rev-vdW-DF2 gives a (110) slab of InIr4Y5 [P4/mmm] (film thickness 7.1 Å) a work function of 3.86 eV.

DFT (r2SCAN) predicts that a Zn substitutional on Hg (Zn_Hg) (next to 2 Se and 2 Te) in Hg3SeTe2 [Imm2] (1 out of 15) has a lattice constant a of 4.532 Å, a lattice constant b of 13.63 Å, a lattice constant c of 6.390 Å, a mean distance from the doped site to its 4 nearest neighbours of 2.588 Å and a change in volume per atom of -1.591 %.

r2SCAN+D3(BJ) gives a 2D sheet of HfS6SnZr [R3] (2 monolayers) an electron affinity of 5.86 eV.

HSE06+D3 gives CdI2 (cadmium diiodide) [C2/m] a theoretical band gap of 3.30 eV. Experiment gives CdI2 (phase not stated) a band gap of 3.5 eV.

hybrid DFT (HSE06) gives a (001) thin film of C2Nb2V (about 11 Å thick, orientation given in the ordered crystal's axes, with tantalum in place of the outermost vanadium) a theoretical band gap of 0.00 eV.

hybrid DFT (HSE06) gives a neutral vacant B site (Va_B) (site 1 of 2) in B2CoMn [Pmc21] (relative to the pure elements, supercell of 32 atoms) (remark: doubtful: it includes the strain energy of another functional's geometry) a defect formation energy of -0.33 eV.

PET-OMat-S (machine-learned potential) gives HgMoNi2 [P4/mmm] an elastic constant C44 of 69.97 GPa, a Poisson's ratio (Hill average) of 0.341, a longitudinal speed of sound in a polycrystal of 4.504 km/s, a transverse speed of sound in a polycrystal of 2.215 km/s and an elastic Debye temperature of 304.0 K.

PET-OMAD-S (machine-learned potential) predicts that Ag4Al3GaSe8 [P1] has a bulk modulus of 57 GPa.